GeP, Si<sub>P</sub> (site 1 of 3) in a sheet, substituted fraction x = 1/18 / PBE+D3 (remark: doubtful) / IP: 5.53 eV
ordered In<sub>0.5</sub>Ga<sub>0.5</sub>Se (R3m), 2D slab, N = 3 layers / r2SCAN+rVV10 (remark: doubtful) / IP: 5.33 eV